Calculated properties

1. PbGeSSe (Pm), (001)-plane biaxial strain: +1.2%: rev-vdW-DF2 maximum first-shell bond length around selenium 3.230 Å, perpendicular strain ε⊥ along the (001) normal -0.577 %